Computed values

- gas-phase reaction B(NEt2)3 + HF → BF(NEt2)2 + HNEt2: PBE0-D3(BJ) magnitude of the transition state's imaginary frequency 374 cm-1, F-H distance in the transition state (breaking bond) 1.431 Å, B-N distance in the transition state (breaking bond) 1.581 Å, N-H distance in the transition state (forming bond) 1.093 Å, B-F distance in the transition state (forming bond) 2.117 Å
- wurtzite AlN co-doped with Ca (16.7% of cation sites) and Ti (16.7% of cation sites), (0001) growth plane, +3% biaxial strain, one quasi-random Al32Ca8Ti8N48 simulation cell, free of domain walls: r²SCAN+rVV10 (remark: not checked against measurements) piezoelectric constant e33 2.21 C/m², piezoelectric constant e31 -0.35 C/m², piezoelectric constant e15 -0.10 C/m², piezoelectric constant e31,f of a clamped film -1.62 C/m²
- amorphous InGaZnO4, O atom (bonded to 3 In and 1 Zn; 3.34 Å from the defect) at an O vacancy (charge 0; the missing O was bonded to 1 In, 1 Ga and 1 Zn; nearest metals Ga at 1.7 Å, Zn at 1.8 Å, In at 2.4 Å, Zn at 3.2 Å and In at 3.4 Å): LAK on r²SCAN geometries (remark: such values missed their lab check; a learned potential made the glass) quadrupole coupling C_Q of ¹⁷O 4.43 MHz
- zincblende Si0.5Ge0.5 (F-43m, cubic), Ge vacancy, chemically ordered alloy, total spin moment of 0 μ_B in the 0 charge state and 1 μ_B in the -1 charge state: HISS (remark: the same atoms are lower as another defect; a lower electronic state was found; the spin is unsure; such barriers missed their lab check, and real ones can be far lower) Marcus capture barrier (electron capture at charge 0) 0.27 eV, Marcus capture barrier (hole capture at charge -1) 0.24 eV
- CH3 adsorbed on the Al-terminated (110) surface of γ-TiAl: r²SCAN+rVV10//rev-vdW-DF2 (remark: the same calculation in rev-vdW-DF2 missed its lab check; the slab's lower magnetic state isn't used) adsorption energy (negative if bound) -1.69 eV, formation energy (against CH4(g) and H2(g)) 0.66 eV
- gaseous CrBr2, name: chromium dibromide: CCSD(T)//ωB97X-D3(BJ) (remark: not checked against measurements) vertical ionization energy 9.59 eV, adiabatic ionization energy 9.37 eV, vertical electron affinity 2.40 eV, adiabatic electron affinity 2.72 eV, anion vertical detachment energy 2.88 eV
- 3L WSe2 (AbA BaB AbA), stacking listed bottom to top, anions in uppercase: DFT (LDA) (remark: not checked against measurements) lattice constant (fixed at the lone layer's) 3.252 Å, electrostatic potential step (vacuum above minus below) 0.0 mV, out-of-plane 2D polarization (positive upward) 0.000 pC/m
- nitrided SiO2/Si(001), N atom (bonded to 3 Si at 1.71 to 1.83 Å; 3.4 Å from the defect's centre; 0.4 Å into the amorphous SiO2 from the interface) at a Si dangling bond (backed by three Si) (charge -1; 1.0 Å into the Si from the interface) in a stack: PBEsol ΔSCF on HSE06 geometries (remark: atoms' shifts narrowly missed their lab check; one small model of the interface) core-level N 1s binding energy (from the valence band maximum of Si, calibrated to one measured line) 397.45 eV